* cubic diamond (carbon), interstitial N atom (N_i), charge state -1: DFT (PBEsol) (remark: from a small supercell, whose images affect the defect strongly) distance from N to C (the nearest C) 1.27 Å, stretching force constant between N and C (the nearest C) 63.8 eV/Å², distance from N to C (the 2nd to 3rd nearest C) 1.37 Å, stretching force constant between N and C (the 2nd to 3rd nearest C) 31.5 eV/Å²